Computed values

| Compound | Case | Method | Remark | Result |
|---|---|---|---|---|
| an interstitial O2 molecule in amorphous Ga-Zn oxide (Ga:Zn = 1:2) | charge 0, as a triplet O2 molecule, with O bonded to no metal, and O bonded to no metal | r2SCAN | a learned potential made the glass | O-O bond length 1.207 Å; highest harmonic wavenumber of the defect's atoms, with the host held 1587 cm-1; mean Bader charge of that O -0.03 e |
| bare (111) facet of bixbyite-structured In2O3 | ligand transfer O* + SOCl2 → O-SOCl* + Cl*, which hands Cl to a top In atom (originally bonded to 5 O), 1.78 nm² cell | ωB97M-V//r2SCAN+rVV10 | not checked against measurements; the barrier may be largely the molecule's release from another site; the ligand ends on another atom | activation barrier (from the adsorbed state) 0.77 eV; transition-state energy (relative to the separated reactants) -0.27 eV; reverse barrier 2.54 eV |
| MgCl2(10-14) | reaction Mg* + 2 Cl* + 2 HNMe2(g) → Mg vacancy + Mg(NMe2)2(g) + 2 HCl(g) at a top Mg atom (originally bonded to 5 Cl), 1.56 nm² cell | RPBE//r2SCAN+rVV10 | r2SCAN+rVV10 missed its lab check on which materials etch | overall reaction energy per atom removed 5.21 eV |
| melt-quenched amorphous InGaZnO4 (quench rate 270 K/ps) | O atom (bonded to 2 Ga and 1 Zn; 2.62 Å from the defect) at interstitial H (charge -1; as H on metal; nearest metals Zn at 1.6 Å, Ga at 2.4 Å, Ga at 2.6 Å, Zn at 3.3 Å and Zn at 3.4 Å) | HSE06 on r2SCAN geometries | such values missed their lab check; a learned potential made the glass; usually not the lowest form at this charge; includes a lasting rearrangement of the glass | quadrupole coupling C_Q of ¹⁷O 5.37 MHz |